Calculated properties

3C-SiC, tantalum substitutional on carbon
functional: HSE06 + a hydrogenic model with r²SCAN's band mass
remark: spin-orbit coupling matters here, and is left out; less sure for a partly filled d or f shell
(+/0) CTL above the VBM: 2.19 eV
donor ionization energy (+/0): 0.04 eV